Compound; Space group; Method; Remark; Relative energy E_rel (reference: Pbcn structure) [meV per atom]
cotunnite-type MgH2; -; DFT-r2SCAN; -; 92.48
monoclinic ZrO2; P21/c; rigid-ion Morse (force field); -; 58.91
corundum-type In2O3; -; DFT (LDA); -; -11.30
TiO2(B); C2/m; rigid-ion Morse (force field); doubtful: it relaxed to a cell whose proportions differ from the given one's by over 8%; 19.56